Calculations on Ca2PtRhSi2 in P21/m with PBEsol yield a volume per atom of 19.3 Å3/atom.